Calculated properties

| Compound | Space group | System | Theory | Calculated band gap [eV] |
|---|---|---|---|---|
| TlCdCrCl6 | P312 | (11-20) surface, 6.5 Å film | optB88-vdW | 0.94 |
| CaAgGe₂ | P2₁/m, no. 11 | - | HSE06 | 0.00 |